Calculated properties

When the reaction O-HfBr3* + H → O-HfBr2* + HBr (ligand's removal by a hydrogen atom; following O-H* + HfBr4 → O-HfBr3* + HBr; the grafted Hf is bonded to one O and one OH of the surface) on α-cristobalite SiO2(101) with 4.9 single Si-OH groups per nm² (1.63 nm² surface cell) is calculated with RPBE//r²SCAN+rVV10 (remark: not checked against measurements), the adsorption energy before reaction (negative if bound) is 0.06 eV, the reaction energy (from the separated reactants to the separated products) is 0.32 eV, the reaction energy (from the separated reactants to the adsorbed products, before desorption) is 0.34 eV and the desorption energy of the gaseous product is -0.02 eV.

When the etch step (*Si)GeBr3 + HCl(g) → *SiH + GeBr3Cl(g) (HCl breaking the last Ge-Si back bond) on H-covered Si(111) with one adatom bound to each topmost Si (1.15 nm² surface cell) is calculated with rev-vdW-DF2//r²SCAN+rVV10 (remark: not checked against measurements), the adsorption energy before reaction (negative if bound) is -0.25 eV, the reaction energy (from the separated reactants to the separated products) is 0.31 eV, the reaction energy (from the separated reactants to the adsorbed products, before desorption) is 0.06 eV and the desorption energy of the gaseous product is 0.25 eV.

We ran RPBE//r²SCAN+rVV10 on the reaction SiH2Cl2(g) → SiHCl2* + H* (dissociative adsorption) at the two atoms of one dimer (bare Si and bare Si) on clean Si0.5Ge0.5(001)-2×1, strained to the lattice of Si (−2.0%) (2.36 nm² cell) (remark: not checked against measurements; one random arrangement of the alloy) and found that its adsorption energy before reaction (negative if bound) is 0.21 eV and its reaction energy (from the separated reactants to the product) is -1.52 eV.